First-principles data

Q: What does rev-vdW-DF2 give for the reaction Ir(C2H4)2(acac)* → Ir(C2H4)2* + acac* on Ir(211) precovered with 2.2 Si per nm² (1.82 nm² cell, acac: acetylacetonate)?
A: The breaking Ir-O bond distance at the TS is 3.11 Å, the modulus of the imaginary harmonic frequency of the transition structure on a rigid slab is 45 cm^-1, the net adsorbate charge at the transition state from Bader analysis is -0.78 e and the ΔZPE‡ (forward) is -0.08 eV.